Calculated properties

According to DFT-r2SCAN, an As dangling bond (backed by one As, one Ga and one In) near the interface of Al2O3 on As-terminated In0.5Ga0.5As(001) (1.4 Å into the In0.5Ga0.5As from interface 2, the lower As-terminated (001) face of In0.5Ga0.5As against Al2O3, total charge -1, reaction: As-H + H in a bond of the channel → bare As + H2) (remark: one path at one site in one model; the bonds that change differ from those named; not checked against measurements) has an energy of the initial state relative to the neutral dangling bond alone, H2 in the gas and an electron at the conduction edge of In0.5Ga0.5As of -0.13 eV, an energy of the transition state relative to the neutral dangling bond alone, H2 in the gas and an electron at the conduction edge of In0.5Ga0.5As of 1.08 eV and an energy of the final state relative to the neutral dangling bond alone, H2 in the gas and an electron at the conduction edge of In0.5Ga0.5As of -0.16 eV.